WC predicts that GaAlIn₂S₄ (space group C2, #5) (remark: doubtful: it includes the strain energy of another functional's geometry) has an energy of mixing from InAlS2 and InGaS2 in the P-1 structure of 1.753 meV/atom.